Simulation summary

Within SevenNet-0 (machine-learned potential), CaRb2F2I2 (I4/mmm) is found to have an enthalpy of formation of -2.5 eV atom⁻¹.

Within PET-OMat-S (machine-learned potential), CuZrGe (I4/mmm) is found to have an enthalpy of formation of -0.6 eV atom⁻¹.